Simulation summary

Q: What does ωB97M-V/C-PCM//B3LYP-D4 give for Si-Ge bond breaking by HF(aq) in SiGe modeled as a Si(GeH₃)₂(OH)-GeH₃ cluster (3 further explicit waters, etchant at 1 mol/L, associative path) (remark: this method missed its lab check; the change with temperature is unreliable; ωB97M-V's barriers for Ge and SiGe are far above those from measured etch rates)?
A: The log10 of the Eyring rate per bond in s⁻¹ (80 °C, 1 mol/L of etchant) is -1.3.

Q: What does r2SCAN-D4/SMD//B3LYP-D4 give for the H₂PO₄⁻-induced splitting of the Si–N bond of the water-solvated silicon nitride cluster Si(NH₂)₂F-NHSiH₃ (3 further explicit waters, etchant at 1 mol/L, associative path) (remark: this method missed its lab check; the change with temperature is unreliable; probably overstates the barrier, as another protonated group would leave first; rough, as its top isn't a saddle; ωB97M-V's Si-N barriers are far below those from measured etch rates)?
A: The log10 of the Eyring rate per bond in s⁻¹ (80 °C, 1 mol/L of etchant) is 5.8 and the log10 of the Eyring rate per bond in s⁻¹ (160 °C, 1 mol/L of etchant) is 7.1.